LiNbO3-type MgTiO<sub>3</sub> (R3c), (0001)-plane biaxial strain: +1%
functional: HSE06
remark: doubtful
electron effective mass: 1.73 mₑ

alpha-CF<sub>4</sub>
functional: rVV10
electron effective mass: 0.67 mₑ

rhombohedral Na<sub>3</sub>ScCl<sub>6</sub> (R3), lattice parameters set to Na<sub>3</sub>LuCl<sub>6</sub> values
functional: SCAN
remark: doubtful
electron effective mass: 6.79 mₑ

thiourea (CH<sub>4</sub>N<sub>2</sub>S) (Pnma), at p = 2 GPa
functional: SG4
electron effective mass: 1.36 mₑ